When CoCO2Br2 (I-42d, no. 122) (transition: Néel) is calculated with r²SCAN+rVV10 fit to orders, the mean-field Néel temperature by the fit to orders is 213 K, the Curie-Weiss temperature by the fit to orders is -222 K, the magnon bandwidth by the fit to orders is 37 meV and the magnon speed by the fit to orders is 14.8 km/s.
When ordered RbFe2Se1.5S1.5 (Pm, no. 6) (transition: Néel) is calculated with r²SCAN+rVV10 fit to orders, mean field, the mean-field Néel temperature by the fit to orders is 1967 K.